Calculated properties

formula & symmetry & theory & calculated bandgap [eV] \\
\hline
barium gold phosphide (Ba$_{2}$AuP) & R3m & DFT-HSE06 & 1.22 \\